Calculated properties

At the r2SCAN linear response level, the manganese palladium arsenide MnPdAs in P-62m (transition: Curie) shows a linear-response mean-field estimate of the Curie point of 370 K, a linear-response Curie–Weiss temperature Θ_CW of 370 K, a magnon bandwidth from linear-response theory of 67 meV and a spin stiffness D from linear-response theory of 262 meV Å².